| Crystal | Space group | Theory | Volume [Å³ per atom] |
|---|---|---|---|
| OsSe$_{6}$ | P1, #1 | r2SCAN+rVV10 | 23 |